First-principles data

Calculations on a normal Si-Si bond near the interface between nitrided SiO₂ and Si(001) (1.2 Å into the Si from interface 1, total charge 0, reaction: Si-Si + H2S → Si-SH + H-Si) with HSE (remark: one path at one site in one model; not checked against measurements) yield an energy of the initial state relative to the neutral site alone and H2S in the gas of 0.16 eV, an energy of the transition state relative to the neutral site alone and H2S in the gas of 2.24 eV and an energy of the final state relative to the neutral site alone and H2S in the gas of 1.18 eV.